At the r2SCAN+rVV10 level, the reaction Mg(C5H5)2(g) + H* → MgC5H5* + C5H6(g) (exchange with a surface group; the molecule's C atom bonds to the surface group's H atom, and the rest of the molecule stays on the surface) at a surface Ga atom on H-terminated GaN(0001) (0.75 ML H coverage, 1.05 nm² surface cell) (remark: other bonds change too) shows a zero-point energy correction to the adsorption energy before reaction of 0.00 eV and a change in zero-point energy from the separated reactants to the separated products of 0.04 eV.
At the ωB97M-V/C-PCM//B3LYP-D4 level, the transformation of CH3C(O)OOH plus GeH3(GeH3) into CH3COOH plus GeH3(OGeH3) under aqueous conditions (solutes in molecular (undissociated) form, 1 M in pure water, implicit solvation only) (remark: checked against only a few measurements) shows a free energy of reaction ΔG_r (T = 25 °C) of -342.4 kJ/mol.
At the rev-vdW-DF2 level, one Li atom on free-standing monolayer 1H-TaS2 with O in place of one S of the upper face (where it lands from below) (remark: the same calculation in r2SCAN+rVV10 missed its lab check) shows an atom height above the monolayer mid-plane of -3.05 Å.
At the r2SCAN+rVV10 level, HfCl4 adsorbed on a full inhibitor layer of bis(dimethylamino)dimethylsilane (bound by SiMe2(NMe2)2 → SiC6H17N2* + ½ H2; 1.9 per nm²), less one molecule per cell, on clean Ru(0001) (1.57 nm² surface unit cell) (remark: not checked against measurements) shows a ΔE_ads for the molecularly adsorbed state (negative = stable) of -3.17 eV.
At the HSE06-D3(BJ)//r2SCAN+rVV10 level, the reaction Mo(cht)(CO)3 → Mo(cht)(CO)2* + CO (Mo(cht)(CO)3 = tricarbonyl(cycloheptatriene)molybdenum) on a-TiO2 with a surface OH coverage of 4.1 per nm² (1.46 nm² surface unit cell) (remark: r2SCAN+rVV10 missed its lab check on barriers; one patch of a glass that a learned potential made) shows an activation barrier from the adsorbed state of 1.73 eV and a transition-state energy relative to the separated reactants of 0.48 eV.
At the DD-PBE0 on HSE06 geometries level, the Cu_Al defect in alpha-alumina [R-3c] (charge 0, spin 1, about C3 symmetry, nucleus: Al with 6 O at 1.84 to 1.98 Å, 3.24 Å from the atom with the most spin, mean of 3 alike) shows a quadrupole coupling constant C_Q(²⁷Al) of 2.16 MHz and a net spin within the atom's Voronoi cell of 0.000 electrons.
According to r2SCAN+rVV10, the reaction O-Sn(iPr)(NMe2)2* + H2O → O-Sn(iPr)(NMe2)(OH)* + HNMe2 (co-reactant's ligand exchange; following O-H* + Sn(iPr)(NMe2)3 → O-Sn(iPr)(NMe2)2* + HNMe2; the grafted Sn is bonded to two O of the surface) on OH-terminated amorphous InGaZnO4 (6.9 OH/nm²) (surface cell area 1.16 nm²) (remark: this method missed its lab check on barriers; one patch of a glass that a learned potential made) has an activation energy from the adsorbed state of 0.71 eV, a transition-state energy relative to the separated reactants of -0.17 eV and an E_a,rev (from adsorbed products) of 0.51 eV.
According to B2GP-PLYP-D3(BJ)//ωB97X-D3(BJ), the gas-phase dissociation AlH2(OMe) → AlH2 + OCH3 (remark: not checked against measurements) has a bond cleavage energy at 0 K of 4.96 eV.
At the r²SCAN level, a Zn atom (neighbours O at 1.96, 1.98, 1.98, 2.02 and 2.36 Å; nearest metal Ga at 3.07 Å; 2.06 Å from the defect) at an O vacancy holding one H (charge 0; as H on metal; the missing O was bonded to 2 Ga and 1 Zn; nearest metals Ga at 1.6 Å, Ga at 1.8 Å, Zn at 2.1 Å, Ga at 3.2 Å and Ga at 3.3 Å) in amorphous Ga-Zn-O with Ga:Zn = 2:1 (remark: a learned potential made the glass; this form is never the stable one in HSE06) shows a local s spin magnetization inside the PAW sphere of -0.001 electrons, a p component of the local spin magnetization in the PAW sphere of -0.001 electrons and a d contribution to the atomic spin moment inside the PAW sphere of 0.001 electrons.
According to r2SCAN-D4/SMD//B3LYP-D4, the aqueous cleavage of the Sn-O bond of Sn(OH)3-OZn(OH)(H2O)2 (a cluster model of an oxide of In, Ga, Zn or Sn, such as IGZO or ITO) by HF (3 further explicit waters, etchant at 1 mol/L, a path on which the metal first binds the new group) (remark: this method missed its lab check; the change with temperature is unreliable; the metal has fewer neighbors than in many solids, so may react far more easily than its film; the metal may hold too few waters; ωB97M-V's barriers on metals are below measured ones; forms with a further bridge, which can be much lower, were left out) has a per-bond log10 TST rate (rate in s⁻¹) for 1 M etchant at T = 80 °C of 3.6.
At the GGA-PBEsol level, V_Al on the La-terminated C15 Al2La(331) surface (unreconstructed surface, lowest-energy termination) (remark: not checked against measurements; this ideal face wouldn't be stable in equilibrium) shows an E_form^eff (T = 300 °C, vs. bulk crystal at exact stoichiometry) of 0.46 eV.
According to ωB97M-V/SMD//B3LYP-D4, NH2O⁻ attack on a SiH2(GeH3)-GeH3 cluster representing SiGe with Si–Ge bond rupture in aqueous medium (3 additional explicit water molecules, 1 M etchant, associative mechanism) (remark: this method missed its lab check; the change with temperature is unreliable; ωB97M-V's barriers for Ge and SiGe are far above those from measured etch rates) has a ΔG‡ at 80 °C (maximum rise in G from the reactants or any prior minimum) of 62.7 kJ/mol and a per-bond log10 TST rate (rate in s⁻¹) for 1 M etchant at T = 80 °C of 3.6.
According to r²SCAN, Si substituting for Co at the coincidence interface of Si-terminated CoSi2(111) with bcc Ta(110) (1 antisite/1.22 nm², supercell matching 5:8 surface cells, rotation θ = 24.7°, ε(Ta) = 0.5%, -1.5%) (remark: not checked against measurements; an idealized interface, with no sites tried inside the Ta; the conductor would break within itself first) has an E_seg,FS (antisite, bulk CoSi2 substitutional site to CoSi2 fracture surface, negative if bound) of -1.50 eV.
At the ωB97X-D3(BJ) level, gaseous AlH2(OMe)⁺ (doublet, cation of: dihydrido(methoxo)aluminium) shows a ZPE correction of 1.405 eV, a lowest harmonic wavenumber ν̃_min of 79 1/cm and a harmonic wavenumber of the highest-frequency mode of 3187 1/cm.
At the B2GP-PLYP-D3(BJ)//ωB97X-D3(BJ) level, H⁻ formation from gaseous SiH(NH2)3 by electron-induced ion-pair dissociation, leaving Si(NH2)3⁺ (remark: not checked against measurements) shows a thermochemical threshold at 0 K of 8.76 eV.
At the ωB97M-V//ωB97X-D3(BJ) level, the gas-phase dissociation MoCp(NO)⁺ → MoCp + NO⁺ (remark: not checked against measurements; spin-contaminated) shows a 0 K dissociation energy of 6.05 eV.
At the r2SCAN on HSE06 geometries level, the Co_i defect in monoclinic hafnium oxide [P2_1/c] (charge +3, spin 1, about Ci symmetry, nucleus: Hf with 7 O at 2.01 to 2.30 Å, 4.72 Å from the atom with the most spin, mean of 2 alike) (remark: hardly checked against measurements for such a metal; the isotropic part lacks core polarization) shows an A_iso(¹⁷⁷Hf) of 0.90 MHz and an axial part (A∥ − A_iso)/2 of the ¹⁷⁷Hf hyperfine tensor of 0.39 MHz.
According to ωB97M(2)//PBE0-D3(BJ), the gas-phase reaction SiH3(nBu) → SiH2 + butane (remark: the same calculation in ωB97M-V missed its lab check) has an enthalpy of activation at 298 K (one step) of 297.1 kJ/mol.
At the RPBE//r2SCAN+rVV10 level, the reaction C5H14NSi* + H2 → SiMe3(NMe2) + H* at a full inhibitor layer of (dimethylamino)trimethylsilane (bound by SiMe3(NMe2) → SiC5H14N* + ½ H2; 2.0 per nm²) on bare Mo(110) (1.54 nm² cell) (remark: r2SCAN+rVV10 missed its lab check on layers' densities and losses) shows an activation barrier from the adsorbed state of 0.12 eV, a transition-state energy relative to the separated reactants of 0.34 eV, a maximum activation energy from any minimum along the reaction path of 1.08 eV, a ΔE, separated reactants → adsorbed products of -0.53 eV, a reaction energy to the fully separated products, referenced to the separated reactants of -1.33 eV and a gaseous product desorption energy of -0.80 eV.
At the PBE0-D3(BJ) level, the gas-phase reaction V(nPr)Cl3 → VCl3 + nPr shows an enthalpy of bond dissociation at 298 K of 163.2 kJ/mol and an entropy of reaction, ΔS_rxn (T = 298 K, P = 1 bar) of 191 J/(mol K).
According to scalar-relativistic r2SCAN, the Y–Re pair (neutral atoms, isolated) (CM-frame energies, classical scattering off the repulsive wall of the lowest electronic state found) (remark: not checked against measurements) has a σ_m at 100 eV of 4.80 Å², a σ_m at 300 eV of 3.22 Å², a σ_m at 1000 eV of 1.88 Å² and a σ_m at 3000 eV of 1.04 Å².
According to r2SCAN+rVV10, wurtzite GaN with Mg on 16.7% of the cation sites and Ti on 16.7% of the cation sites ((0001) film at 0% biaxial strain, one quasi-random Ga32Mg8Ti8N48 cell, single domain) (remark: not checked against measurements) has a piezoelectric modulus e33 of 1.15 C m⁻², a piezoelectric modulus e31 of -0.44 C m⁻², a piezoelectric modulus e15 of -0.24 C m⁻² and a thin-film piezoelectric stress constant e31,f (clamped) of -0.88 C m⁻².
According to transition-state theory on r2SCAN+rVV10, the reaction Si-H + H2S → Si-SH + H2 of one molecule with one Si-H bond in hydrogenated amorphous silicon carbonitride (SiCN:H) with 39% H (modelled as Si36N22C28H54) (at one 1.49 Å bond picked for a low transition state, with the attacked Si bonded to 1 H, 2 N and 1 C, and the leaving H to 1 Si) (remark: not checked against measurements; the glass is a bond-switching model; other bonds change too; no tunnelling or back reaction) has a decadic logarithm of the kinetic prefactor in s⁻¹ with the zero-point vibrational term at 900 °C of 11.9.
According to HSE06-D3(BJ), the band of the antisymmetric C-H stretch of CH3 bonded to Si (4 modes per cell) at the reacting site after the step N-H* + SiMe3Cl → N-SiMe2Cl* + CH4 on β-Si3N4(0001) with 6.0 NH2/nm² and 6.0 NH/nm² (1.5 nm² supercell) (remark: not checked against measurements; the product may have lower forms) has an infrared intensity I_⊥ (per cell, field perpendicular to the surface plane) of 5.6 km/mol.
At the r²SCAN level, an O atom (bonded to 2 In, 1 Ga and 1 Zn; to 1 In, 1 Ga and 1 Zn without the defect; 3.44 Å from the defect) at an O vacancy holding one H (charge -1; as H on metal; the missing O was bonded to 2 In, 1 Ga and 1 Zn; nearest metals Ga at 1.8 Å, In at 1.9 Å, Zn at 2.6 Å, In at 3.0 Å and Ga at 3.6 Å) in amorphous indium gallium zinc oxide with an atomic ratio of In:Ga:Zn = 1:3:2 (remark: such values missed their lab check; a learned potential made the glass; it may ionize in a larger cell; metals trap two of the electrons, and in HSE06 such forms are almost never as stable as charge +1) shows a NQCC C_Q for ¹⁷O of 2.94 MHz and a quadrupolar asymmetry of 0.86.
At the r2SCAN+rVV10 level, the Si_i defect in orthorhombic GeAsSe [Pnna] (remark: the spin is unsure; a lower state may be missing) shows an unpaired-spin count for q = +4 of 0.0, an unpaired-spin count for q = +2 of 0.0, an unpaired-spin count for q = +1 of 1 and a local magnetic moment on the Si atom in charge state +1, within its PAW sphere of -0.01 μ_B.
According to PBE0-D3(BJ)/SMD//B3LYP-D4, the transformation of CH3C(O)OOH plus SiF(GeH3)3 into CH3COOH plus SiF(GeH3)2(OGeH3) under aqueous conditions (solutes in molecular (undissociated) form, 1 M in pure water, implicit solvation only) (remark: checked against only a few measurements) has a free energy of reaction ΔG_r (T = 25 °C) of -427.3 kJ/mol.
At the r²SCAN level, a free-standing 1.28 nm thick (100) film of orthorhombic nickel monosilicide (NiSi) [Pnma] (20 atomic layers, Si termination top and bottom, bulk-truncated d_12(Si–Ni) = 0.87 Å) (remark: not checked against measurements) shows an E − E_bulk per atom at 0 K of 0.272 eV/atom and a surface excess energy based on nominal area at 0 K of 2.34 J/m².
According to LAK, hexagonal Zr5Ir3 [P6_3/mcm] (after r2SCAN structural relaxation) has a G/A (ballistic) across (0001) of 0.510 ×10¹⁵ S/m², a G/A (ballistic) across (10-10) of 0.290 ×10¹⁵ S/m², a G/A (ballistic) across (11-20) of 0.290 ×10¹⁵ S/m² and a G/A (ballistic) across (10-11) of 0.468 ×10¹⁵ S/m².
According to r²SCAN, the asymmetric 88° grain boundary (0 -1 1)/(2 3 -1) in δ-Ni2Si has an excess volume divided by interface area, δV of 0.10 Å, a minimum Si–Si separation of 2.47 Å, a minimum Si–Ni separation of 2.22 Å and a minimum Ni–Ni separation of 2.41 Å.
According to PBE0-D3(BJ)//ωB97X-D3(BJ), the gas-phase ligand exchange Rh(CH2CHCH2)(CO)2 + AlCl3 → RhCl(CO)2 + Al(CH2CHCH2)Cl2 (remark: not checked against measurements) has a reaction enthalpy ΔH_r (298 K) of 159.6 kJ/mol.
At the DD-r2SCAN + one-dimensional multiphonon theory with HSE06 coupling level, the Li_In defect in bixbyite indium oxide [Ia-3] (indium site having 6 oxygen neighbours, mean distance 2.19 Å, excess of spin-up over spin-down worth 1 μB at charge -1 and 0 μB at charge -2) (remark: one charge is never the lowest (negative U); the host also self-traps holes; from an extrapolated curve; near or past the s-wave limit, so it only shows fast capture; such values missed their lab check badly, and real capture can be far faster) shows a direct multiphonon-emission cross section for valence-band hole capture at 300 K, q = -2 of 1.5e-15 cm².